The reaction O-H* + HfCl4 → O-HfCl3* + HCl at a full inhibitor layer of butanethiol (bound by BuSH + OH* → C4H9S* + H2O; 2.7 per nm²) on OH-terminated amorphous TiO2 (4.1 OH nm⁻²) (1.46 nm² slab cell, gas phase at 10 Pa) was studied in transition-state theory on optB88-vdW//r2SCAN+rVV10 (remark: not checked against measurements; one patch of a glass that a learned potential made; with estimated vibrations), where its EA (Arrhenius) for volatile product desorption at 250 °C equals 0.56 eV and its log10 of the desorption rate constant of the gaseous product in s⁻¹ at 250 °C equals 10.4.
the gas-phase insertion Nb(CH3)3Cl2 + SiH2 → Nb(SiH2Cl)(CH3)3Cl was studied in CCSD(T)//ωB97X-D3(BJ) (remark: the same calculation in ωB97M-V missed its lab check on transition metals' reaction enthalpies; the bond is only partly broken in the product), where its enthalpy change of the reaction at 298 K equals -169.2 kJ mol⁻¹.
Within optB88-vdW//rev-vdW-DF2, the reaction CuCl* → Cu* + Cl* on Al-terminated θ-CuAl2(001) precovered with 15.7 Al per nm² (A = 1.46 nm²) (remark: the same calculation in rev-vdW-DF2 missed its lab check on clean surfaces' barriers; the surface itself rearranges) is found to have a TS energy vs. gas-phase reactant of -3.47 eV.
the gas-phase EI fragmentation SiHClI2 + e⁻ → [SiClI2]⁺ + H + 2e⁻ was studied in CCSD(T)//ωB97X-D3(BJ) (remark: not checked against measurements), where its thermochemical threshold at 0 K equals 11.02 eV.